Simulation summary

Formula & Space group & Case & Theory & Result \\
\hline
rhombohedral SnLa$_{2}$MgO$_{6}$ & R$\bar{3}$ & +1.6% [0001] uniaxial strain & HISS & theoretical direct gap E$_{g}$,dir 7.406 eV; elastic strain energy 2.330 meV/atom; σ (uniaxial, tension positive) 3.621 GPa \\
tetragonal Au$_{4}$Pt$_{4}$Rh & I4/mmm & - & DFT-LDA & N(E) within ~0.4 eV of E$_{F}$ 1.180 states/eV per atom \\
orthorhombic Nb$_{2}$H & C222 & - & DFT (PBEsol) & N(E) within ~0.2 eV of E$_{F}$ 0.599 states/eV per atom; Fermi velocity averaged over the Fermi surface 4.940 10⁵ m/s; modulus of rigidity (Hill average) 39.48 GPa; VRH-averaged elastic modulus E 110.7 GPa; Drude plasma energy ħω_p averaged over directions 6.184 eV; product of resistivity and electron mean free path, averaged over directions 7.979 10⁻¹⁶ Ω m² \\
cubic rubidium orthovanadate (Rb$_{3}$VO$_{4}$) & P$\bar{4}$3m & - & DFT (PBEsol) & lowest q = 0 optical phonon frequency ν$_{opt}$ (minus sign if imaginary) 35.43 cm^-1; average high-frequency dielectric constant 2.739; directionally averaged long-wavelength refractive index 1.655; double refraction (n$_{e}$ − n$_{o}$) 0.000 \\